DFT results

At the r2SCAN+rVV10 level, a (100)-oriented CdS$_2$O$_3$·2H$_2$O surface in P2$_1$/c shows an E$_{surf}$ of 0.26 J/m2.

According to r²SCAN, MoCr$_{22}$C$_6$ in Fm$\bar{3}$m has a magnetic moment per atom of 0.00 μB/atom.

According to r²SCAN, Zr$_3$Al$_2$N in P4$_1$32 has a ΔH$_f$ of -0.97 eV per atom.

According to HSE, CdInAlTe$_4$ in I$\bar{4}$ has a calculated smallest direct gap of 2.15 eV.